First-principles data

With r²SCAN+U, we obtain for Mn2VO5 [C2/c] an energy of the lowest non-ferromagnetic order relative to the ferromagnetic state of -12.5 meV per magnetic atom.
With HSE06, we obtain for Li8O(BO3)2 [C2/c] a computed energy gap of 6.25 eV.
Calculations on H7 Ir1 Mg2 [R-3m, No. 166] with r²SCAN yield a cell volume per atom of 10.1 A^3/atom.
Calculations on F4 Fe1 Na2 [Cm, No. 8] with r²SCAN+rVV10 yield a ρ_calc of 3.21 g/cm3, a formation energy ΔEcp relative to the most competing phases of 73 meV per atom and a cohesive energy per atom of 4.23 eV/atom.
Calculations on C2 Cl2 O4 Zn1 [P-1, No. 2] with r²SCAN+D4 yield a cell volume per atom of 18.6 A^3/atom.
Calculations on EuGe [Cmcm] with r²SCAN+rVV10 yield a cell volume per atom of 25.7 A^3/atom.
With PBEsol, we obtain for SrNi5Sb3 [Cmcm] (compare: mixture) a GGA-PBEsol bandgap Eg of 0.00 eV.
Calculations on Au4 In1 Rb1 S4 [F222, No. 22] with r²SCAN+rVV10 yield a computed energy gap of 0.00 eV.
With PBE, we obtain for Cs4RbCl5 [Cmcm] a computed minimum direct band gap of 4.47 eV.
With r²SCAN+U, we obtain for F6 Fe1 K1 Li2 [I4mm, No. 107] a magnetization M of 0.00 μB per atom.
With r²SCAN, we obtain for Be8 Cu4 Pd3 [I4/mmm, No. 139] a cell volume per atom of 10.2 A^3/atom.
Calculations on TlBa2Br5 [I4/mcm] with r²SCAN+rVV10 yield a cell volume per atom of 34.0 A^3/atom.
With r²SCAN+rVV10, we obtain for Br1 Ge1 N1 [Cm, No. 8] a computed minimum direct band gap of 2.69 eV.
Calculations on Co2 Fe2 O11 Sr5 [I4/mmm, No. 139] with r²SCAN+U yield a computed energy gap of 0.69 eV.
With r²SCAN, we obtain for Ta2BC [Pmmn] a bulk modulus B of 314 GPa.
With r²SCAN, we obtain for Co3 Mn1 Y2 [Pmna, No. 53] a formation energy of -0.10 eV/atom.